Ba2MgB2S6 (space group C2/m) / DFT-PBEsol / bulk modulus K 45 GPa
ordered Ag<sub>2</sub>Te<sub>0.5</sub>Se<sub>2.5</sub> (space group I4/m, no. 87) / DFT-PBEsol / bulk modulus K 80 GPa
ordered La<sub>2</sub>YSn<sub>0.5</sub>Si<sub>0.5</sub>C (space group I4/mmm, no. 139) / HISS / bulk modulus K 76 GPa
La<sub>2</sub>Ba<sub>2</sub>O<sub>2</sub>Se<sub>3</sub> (space group C2/m, no. 12) / DFT-HSE06 / bulk modulus K 42 GPa